Computed values

At the harmonic transition-state theory on RPBE//rev-vdW-DF2 level, the surface reaction CO(ads) → C(ads) + O(ads) on Ru(0001) with 11.8 preadsorbed O atoms per nm² (surface cell area 1.02 nm²) shows a log₁₀ of the forward rate constant k_f (s⁻¹) at 200 °C of -33.1, a log₁₀ of the forward rate constant k_f (s⁻¹) at 300 °C of -25.3, a log₁₀ of the forward rate constant k_f (s⁻¹) at 400 °C of -19.8, a log10 of the reverse rate constant in s⁻¹ at 300 °C, per site at unit coverages of -2.5 and a log₁₀ of the reaction probability per gas-surface collision at 300 °C, without blocking by the layer of -31.1.

According to harmonic transition-state theory on optB88-vdW//rev-vdW-DF2, the elementary step CH3CC* + * → CH3* + C2* on Al-terminated RuAl(100) (remark: the same calculation in rev-vdW-DF2 missed its lab check on barriers) has a log₁₀ of the forward rate constant k_f (s⁻¹) at 200 °C of 2.0, a log₁₀ of the forward rate constant k_f (s⁻¹) at 300 °C of 3.9, a log₁₀ of the forward rate constant k_f (s⁻¹) at 400 °C of 5.3 and a log10 of the reverse rate constant in s⁻¹ at 300 °C, per site at unit coverages of 3.6.

According to RPBE//rev-vdW-DF2, Ta(N(CH3)2)(NH2)* dissociation to Ta(NH2)* + N(CH3)2* on ε-TaN(10-11) (N-terminated) has a forward activation barrier from the adsorbed reactant of 1.11 eV.

At the harmonic transition-state theory on optB88-vdW//rev-vdW-DF2 level, the surface reaction Mo(PF3)2_ads → Mo(PF3)_ads + PF3_ads over Mo(110) (remark: the same calculation in rev-vdW-DF2 missed its lab check on barriers; only an estimate, as no saddle converged) shows a log₁₀ of the forward rate constant k_f (s⁻¹) at 200 °C of 8.3, a log₁₀ of the forward rate constant k_f (s⁻¹) at 300 °C of 9.0, a log₁₀ of the forward rate constant k_f (s⁻¹) at 400 °C of 9.5 and a log10 of the reverse rate constant in s⁻¹ at 300 °C, per site at unit coverages of 12.1.

According to LAK on r²SCAN geometries, an In atom (bonded to 6 O; 2.71 Å from the defect) at interstitial H (charge +1; as a hydroxyl; nearest metals In at 2.7 Å, In at 2.7 Å, In at 2.8 Å, In at 3.1 Å and In at 3.3 Å) in amorphous In2O3 (remark: such values missed their lab check, which had only other elements; a learned potential made the glass; includes a lasting rearrangement of the glass) has an indium-115 quadrupolar coupling C_Q of -117 MHz.

At the rev-vdW-DF2 level, an ordered monolayer of the alcohol C4H10O (R-OH → RO* + ½ H2, R = butyl) on bare W(110) (4.72 molecules per nm², 1 per cell) shows a number of tail bonds in the gauche conformation of 0 per cell, an average number of bonds to the surface of 3 per molecule and a bond length ⟨r(O_mol–W_surf)⟩ of 2.23 Å.

At the r²SCAN+rVV10 level, the reaction CH3* → CH3(g) (desorption of a radical) at a surface N adatom on otherwise H-covered GaN(0001)-2×2 with N adatoms (a neighbouring Ga bears H, 1.05 nm² cell) shows a length of the N-C bond before it breaks of 1.46 Å.

At the r²SCAN level, cubic Pt (space group Fm-3m, #225) (pure shear stress on the (001) plane in the [100] direction) (remark: a lower, probably false magnetic state was set aside) shows an interatomic distance of the Pt-Pt neighbours stretched most by the load at 0% strain in shear of 2.786 Å, an interatomic distance of the Pt-Pt neighbours stretched most by the load at 1.4% strain in shear of 2.808 Å, an interatomic distance of the Pt-Pt neighbours stretched most by the load at 2.4% strain in shear of 2.827 Å, an interatomic distance of the Pt-Pt neighbours stretched most by the load at 3% strain in shear of 2.837 Å, an interatomic distance of the Pt-Pt neighbours stretched most by the load at 3.5% strain in shear of 2.848 Å and an interatomic distance of the Pt-Pt neighbours stretched most by the load at 4.4% strain in shear of 2.868 Å.

According to r²SCAN on r²SCAN+rVV10 geometries, intact adsorbed HNMe2 on α-cristobalite SiO2(101) with 4.9 single silanols per nm² (coverage 0.61 per nm²) has a vacuum level (VL) shift due to the adsorbate, referenced to the adsorbate-free surface of -0.50 eV.

According to LAK on r²SCAN geometries, gallium-doped Si3Ge (P-4m2) containing 3.8×10²⁰ cm⁻³ of substitutional Ga_Ge (3.12% of that sublattice) (long-range-ordered alloy, regularly spaced neutral dopants, constrained to the pristine r2SCAN cell, no SO coupling) (remark: not checked against measurements) has a doping-induced valence band edge shift (aligned at the host cores) of 0.077 eV, a Bloch spectral weight of the VB edge of 95 %, a Ga character at the top of the valence band of 3.5 %, a shift of the conduction band minimum on doping, referenced to the host atomic cores of 0.035 eV, a fraction of spectral weight preserved at the conduction band edge of 99 % and a Ga character at the bottom of the conduction band of 0.7 %.

According to B2GP-PLYP-D3(BJ)//ωB97X-D3(BJ), the gas-phase dissociative electron attachment e⁻ + ZrCp2Cl2 → ZrCp2Cl + Cl⁻ (remark: not checked against measurements) has a thermochemical onset at 0 K of 0.95 eV.

According to transition-state theory on r²SCAN+rVV10, HfCl4 adsorbed on a full inhibitor layer of HCOOH (bound by HCOOH + NH2* → CHO2* + NH3; 4.3 per nm²) on amorphous Si3N4 with 4.3 NH2 and 4.3 NH per nm² (1.16 nm² cell) (remark: not checked against measurements; one patch of a glass that a learned potential made; the slab has a lower form; with estimated vibrations) has an Arrhenius E_des for intact molecular desorption at 250 °C of 1.65 eV, a log10 A (s⁻¹), molecular desorption, 250 °C of 17.1, a log10(k_des/s⁻¹) for molecular desorption at 150 °C of -2.6, a log10(k_des/s⁻¹) for molecular desorption at 250 °C of 1.2 and a log10(k_des/s⁻¹) for molecular desorption at 350 °C of 3.7.

At the RPBE//rev-vdW-DF2 level, the surface reaction Hacac(ads) → acac(ads) + H(ads) on Co(0001) (Hacac: acetylacetone (enol), acac: acetylacetonate) (remark: the reactant is unbound in this method, so this means little) shows a forward activation barrier from the adsorbed reactant of 0.75 eV.

At the r²SCAN+rVV10 level, Hf(NMe2)4 adsorbed on bare rutile TiO2(110) (non-dissociative adsorption, θ = 0.87 nm⁻²) (remark: not checked against measurements; partly dissociated, with a bond stretched by over 18%; the gap nearly closes, so it's sensitive to the cell and method; depends on the slab's thickness; at best metastable, as a reacted form is lower in r2SCAN+rVV10) shows an adsorption energy (negative if bound) of -2.68 eV.

According to transition-state theory on r²SCAN+rVV10, one N2 molecule in a-SiO2 (1 OH per 6 Si, Si36O75H6 supercell) (one amorphous cell, at its Si7O7 ring bottleneck, nearest atom 2.01 Å from the center in the gas-free matrix, minimum penetrant–matrix distance N–O 2.50 Å) (remark: not checked against measurements; the glass is a bond-switching model; uncertain by an order of magnitude or more; a real film may be far more permeable) has a decadic logarithm of the gas permeability coefficient in mol·m⁻¹·s⁻¹·Pa⁻¹ for that cell at infinite dilution and 25 °C of -34.7, a decadic logarithm of the gas permeability coefficient in mol·m⁻¹·s⁻¹·Pa⁻¹ for that cell at infinite dilution and 200 °C of -27.4 and a decadic logarithm of the gas permeability coefficient in mol·m⁻¹·s⁻¹·Pa⁻¹ for that cell at infinite dilution and 400 °C of -23.6.

According to r²SCAN+rVV10//rev-vdW-DF2, the reaction Co(acac)3* → Co(acac)2* + acac* on Co/Si-terminated CoSi(100) (acac: acetylacetonate) (remark: this method puts whole depositions too far uphill; the slab's lower magnetic state isn't used) has a reaction energy E_rxn, non-interacting separate adsorbates of -1.53 eV.